Calculated properties

crystal  system  functional  remark  quadrupole coupling C_Q of ⁷¹Ga [MHz]
amorphous Ga-Zn-O with Ga:Zn = 2:1  Ga atom (bonded to 4 O at 1.86 to 1.90 Å), defect-free, melt-quenched sample 8  LAK on r2SCAN geometries  such values missed their lab check; a learned potential made the glass  18.0
glassy Ga2O3  Ga atom (bonded to 5 O; 3.19 Å from the defect) at an O vacancy (charge +2; the missing O was bonded to 4 Ga; nearest metals Ga at 2.0 Å, Ga at 2.1 Å, Ga at 2.5 Å, Ga at 2.7 Å and Ga at 3.1 Å)  HSE06 on r2SCAN geometries  such values missed their lab check; a learned potential made the glass  -12.6